* RuO4 on an initially clean (110) surface of RuAl, adsorbed as the whole molecule, 1.00 per square nanometre: rev-vdW-DF2 (remark: partly dissociated, with a bond stretched by over 18%; at best metastable, as a reacted form is lower in r2SCAN+rVV10) shortest Ru(adsorbate)-Al(surface) bond length 2.35 angstrom